Calculated properties

r2SCAN+rVV10 run on tetragonal CdHf₂ in I4/mmm, No. 139 finished: formation enthalpy = -0.1 eV per atom
r²SCAN run on tetragonal Pd₃GdP in P4/nmm, No. 129 finished: formation enthalpy = -0.9 eV per atom
r2SCAN+rVV10 run on PbCuI3 in P63mc finished: formation enthalpy = -0.5 eV per atom
r²SCAN run on ScCoSb in Pnma finished: formation enthalpy = -0.6 eV per atom
GGA-PBE run on CaCoSi in P4/nmm finished: formation enthalpy = -0.5 eV per atom
r²SCAN run on orthorhombic RuBaGe in Cmcm, No. 63 finished: formation enthalpy = -0.5 eV per atom
r²SCAN run on orthorhombic LiVO₄H₂ in Fdd2, No. 43, no spin finished: formation enthalpy = -1.9 eV per atom
r2SCAN+rVV10 run on tetragonal ThAuTe in P4/nmm, No. 129 finished: formation enthalpy = -1.0 eV per atom